Calculated properties

| Crystal | Symmetry | System | Theory | Result |
|---|---|---|---|---|
| ferric arsenate | Cmcm | element: Li | r2SCAN+U | mean potential for lithium intercalation 3.25 V; gravimetric capacity when filled with Li 133 mAh/g |
| Cr3O8 | Pnnm | element: Li | r2SCAN+U | mean potential for lithium intercalation 4.73 V; gravimetric capacity when filled with Li 47 mAh/g |
| CrAs2O7 | C2 | element: Li | r2SCAN | mean potential for lithium intercalation 4.73 V; gravimetric capacity when filled with Li 84 mAh/g |
| Mn3CrO8 | P1 | element: Li | r2SCAN+U | mean potential for lithium intercalation 3.75 V; gravimetric capacity when filled with Li 76 mAh/g |
| CoCrO4 | Cmcm | element: Li | r2SCAN+U | mean potential for lithium intercalation 2.99 V; gravimetric capacity when filled with Li 147 mAh/g |
| CaCrF7 | Imma | element: Li | r2SCAN+U | mean potential for lithium intercalation 6.08 V; gravimetric capacity when filled with Li 116 mAh/g |
| Cr5O12 | Pbcn | element: Li | r2SCAN+U | mean potential for lithium intercalation 3.07 V; gravimetric capacity when filled with Li 15 mAh/g |
| NiNbO4 | C2/m | element: Li | r2SCAN+U | mean potential for lithium intercalation 3.97 V; gravimetric capacity when filled with Li 61 mAh/g |
| wolframite-type iron(III) niobate | - | element: Li | r2SCAN+U | mean potential for lithium intercalation 2.06 V; gravimetric capacity when filled with Li 122 mAh/g |
| CuNi4O8 | R-3m | element: Li | r2SCAN | mean potential for lithium intercalation 3.72 V; gravimetric capacity when filled with Li 62 mAh/g |
| Fe2Cr3O12 | Pbcn | element: Li | r2SCAN+U | mean potential for lithium intercalation 3.36 V; gravimetric capacity when filled with Li 15 mAh/g |
| CaNiCo3O8 | R-3m | element: Li | r2SCAN+U | mean potential for lithium intercalation 3.86 V; gravimetric capacity when filled with Li 65 mAh/g |
| GdV(BO3)2 | R-3 | element: Li | r2SCAN | mean potential for lithium intercalation 1.17 V |
| manganese dioxide | I41/amd | element: Li | r2SCAN+U | mean potential for lithium intercalation 3.48 V; gravimetric capacity when filled with Li 148 mAh/g |
| CoGeF8 | P-1 | element: Li | r2SCAN+U | mean potential for lithium intercalation 6.90 V; gravimetric capacity when filled with Li 92 mAh/g |
| V2O2(SO4)3 | C2 | element: Li | r2SCAN+U+rVV10 | mean potential for lithium intercalation 4.66 V; gravimetric capacity when filled with Li 62 mAh/g |
| CoAsO4 | Cmcm | element: Li | r2SCAN+U | mean potential for lithium intercalation 4.26 V; gravimetric capacity when filled with Li 131 mAh/g |
| NiScAsO6 | P312 | element: Li | r2SCAN+U | mean potential for lithium intercalation 3.08 V; gravimetric capacity when filled with Li 95 mAh/g |
| CrV2O7 | C2 | element: Li | r2SCAN | mean potential for lithium intercalation 4.43 V; gravimetric capacity when filled with Li 98 mAh/g |